Computed values

With HSE06 with spin-orbit coupling where it matters, over all directions, we obtain for SnICl in Pnma (carriers: electrons) an electron effective mass m* of 0.85 m₀.
Calculations on KLiNb$_2$Se$_4$ in P$\bar{3}$m1 with HSE06 with spin-orbit coupling where it matters, over all directions yield an electron effective mass m* of 0.79 m₀.
With HSE06 with spin-orbit coupling where it matters, over all directions, we obtain for Be$_3$SiP$_2$Se$_2$ in P$\bar{4}$m2 an electron effective mass m* of 0.37 m₀.
With HSE06 with spin-orbit coupling where it matters, over all directions, we obtain for NdZnPO in R-3m (remark: without spin-orbit coupling) an electron effective mass m* of 0.66 m₀.
Calculations on Cu$_2$ZrTe$_2$Se in C2/m with HSE06 with spin-orbit coupling where it matters, over all directions yield an electron effective mass m* of 0.77 m₀.
Calculations on InSiPS in Pmn2$_1$ with HSE06 with spin-orbit coupling where it matters, over all directions yield an electron effective mass m* of 0.39 m₀.
With DFT (r2SCAN), we obtain for Ga3(SeO4)2F5 in C2/c an electron effective mass m* of 0.53 m₀.
Calculations on Ca$_3$Ga$_2$Si$_3$O$_{12}$ garnet with r2SCAN, without spin-orbit coupling, over all directions yield an electron effective mass m* of 0.45 m₀.
With DFT (r2SCAN), we obtain for SnP$_2$O$_7$ in P2$_1$2$_1$2$_1$ an electron effective mass m* of 0.54 m₀.
Calculations on GaAl$_2$Si$_2$As$_3$ in R3m with HSE06 with spin-orbit coupling where it matters, over all directions yield an electron effective mass m* of 0.36 m₀.
With HSE06 with spin-orbit coupling where it matters, over all directions, we obtain for ZnGe$_2$Se in R3m an electron effective mass m* of 0.23 m₀.
With HSE06 with spin-orbit coupling where it matters, over all directions, we obtain for CsInTe$_2$ in I$\bar{4}$m2 (carriers: both) an electron effective mass m* of 0.19 m₀.
Calculations on KTl$_5$O$_3$ in P31m with HSE06 with spin-orbit coupling where it matters yield an electron effective mass m* of 0.26 m₀.
With r2SCAN+U, without spin-orbit coupling, over all directions, we obtain for Sr$_2$CoSbO$_6$ in P$\bar{1}$ an electron effective mass m* of 12.22 m₀.
Calculations on GeSe in Pmc2$_1$ (carriers: electrons) with HSE06 with spin-orbit coupling where it matters, over all directions yield an electron effective mass m* of 0.21 m₀.
Calculations on NaBiSe$_2$ in P4$_1$2$_1$2 (carriers: electrons) with HSE06 with spin-orbit coupling where it matters yield an electron effective mass m* of 0.27 m₀.
With HSE06 with spin-orbit coupling where it matters, over all directions, we obtain for SiTeS in P21/c an electron effective mass m* of 0.71 m₀.
With r2SCAN+rVV10, without spin-orbit coupling, over all directions, we obtain for MnAlSi in P4/mmm an electron effective mass m* of 1.31 m₀.
With DFT (r2SCAN), we obtain for beta-LiGaO$_2$ an electron effective mass m* of 0.42 m₀.
Calculations on Ba$_2$Mg$_3$CdAs$_4$ in P$\bar{4}$m2 (carriers: both) with HSE06 with spin-orbit coupling where it matters, over all directions yield an electron effective mass m* of 0.40 m₀.
With HSE06 with spin-orbit coupling where it matters, we obtain for HgPtTe$_2$Cl$_2$ in P3$_1$21 (carriers: electrons) an electron effective mass m* of 0.31 m₀.
With r2SCAN, without spin-orbit coupling, over all directions, we obtain for Ge$_3$SiO$_8$ in Immm an electron effective mass m* of 0.32 m₀.
Calculations on Li$_3$YP$_2$ in P$\bar{3}$m1 with HSE06 with spin-orbit coupling where it matters, over all directions yield an electron effective mass m* of 0.34 m₀.
Calculations on Zn$_2$BeSe$_2$Br$_2$ in P$\bar{4}$2$_1$m with DFT (r2SCAN) yield an electron effective mass m* of 0.45 m₀.
Calculations on CaCd$_2$P$_2$ in P$\bar{3}$m1 with HSE06 with spin-orbit coupling where it matters yield an electron effective mass m* of 0.15 m₀.
With r2SCAN, without spin-orbit coupling, over all directions, we obtain for Na4PoO5 in P-1 an electron effective mass m* of 0.54 m₀.
Calculations on GeSiAs in R$\bar{3}$m with HSE06 with spin-orbit coupling where it matters, over all directions yield an electron effective mass m* of 0.29 m₀.
With HSE06 with spin-orbit coupling where it matters, we obtain for NaZnP in P4/nmm an electron effective mass m* of 0.28 m₀.
Calculations on Zn$_5$BeSe$_4$Br$_4$ in P222 with DFT (r2SCAN) yield an electron effective mass m* of 0.30 m₀.
Calculations on PtCdTe2Cl2 in P-3m1 with HSE06 with spin-orbit coupling where it matters yield an electron effective mass m* of 0.58 m₀.
Calculations on Sc$_4$C$_3$ in I$\bar{4}$3d with HSE06 with spin-orbit coupling where it matters, over all directions yield an electron effective mass m* of 0.37 m₀.
Calculations on K4BaZn6P6 in P312 with r2SCAN, over all directions yield an electron effective mass m* of 0.58 m₀.